First-principles data

With HSE06, we obtain for ZnCrF6 in R-3 (remark: without LO-TO splitting) a highest optical phonon frequency at Γ of 670 cm^-1.
With PBEsol, we obtain for PtS in P42/mmc (-1% uniaxial strain along [100]) (remark: without LO-TO splitting) a highest optical phonon frequency at Γ of 479 cm^-1.
With PET-OMAD-S (machine-learned potential), we obtain for Cu3Te2 in P-3m1, no. 164 (remark: without LO-TO splitting) a highest optical phonon frequency at Γ of 185 cm^-1.
Calculations on MgTiCuIn in P4mm, no. 99 with PET-OMat-S (machine-learned potential) (remark: without LO-TO splitting) yield a highest optical phonon frequency at Γ of 237 cm^-1.
With r2SCAN, we obtain for Sr2GeN2F2 in P-3m1, no. 164 (remark: without LO-TO splitting) a highest optical phonon frequency at Γ of 1013 cm^-1.
With HSE06, we obtain for ZrIrCuIn in F-43m, no. 216 (remark: without LO-TO splitting) a highest optical phonon frequency at Γ of 192 cm^-1.
Calculations on HfAuIn in F-43m, no. 216 with PBEsol (remark: without LO-TO splitting) yield a highest optical phonon frequency at Γ of 163 cm^-1.
Calculations on CaAgTeCl in R-3m, no. 166 with HSE06+D3 (remark: without LO-TO splitting) yield a highest optical phonon frequency at Γ of 224 cm^-1.
With SevenNet-l3i5 (machine-learned potential), we obtain for Mg5HgO6 in C2/m, no. 12 (remark: without LO-TO splitting) a highest optical phonon frequency at Γ of 564 cm^-1.
With PET-OMat-S (machine-learned potential), we obtain for Ta2WRh in Fm-3m, no. 225 (remark: without LO-TO splitting) a highest optical phonon frequency at Γ of 181 cm^-1.
Calculations on Y2Sc3In2N7 in R3m, no. 160 (-4.5% biaxial (0001) strain at constant perpendicular cell length) with HSE06 (remark: without LO-TO splitting) yield a highest optical phonon frequency at Γ of 716 cm^-1.
With r2SCAN, we obtain for BaHBrCl in Pm, no. 6 (+1% biaxial (001) strain at constant perpendicular cell length) (remark: without LO-TO splitting) a highest optical phonon frequency at Γ of 4373 cm^-1.